First-principles data

O vacancy near the interface of SiO2-on-Si(001) (structure model 3), 5.7 Å into the amorphous SiO2 from interface 1, total charge 0, reaction: Si-Si + H2O → Si-OH + H-Si / r²SCAN+rVV10 + transition-state theory with a kT/h prefactor (remark: one path at one site in one model; not checked against measurements) / log10 of the zero-point-corrected forward rate per second (at 125 °C): -3.4 / log10 of the zero-point-corrected forward rate per second (at 400 °C): 3.5 / log10 of the zero-point-corrected reverse rate per second (at 125 °C): -26.3 / log10 of the zero-point-corrected reverse rate per second (at 400 °C): -10.0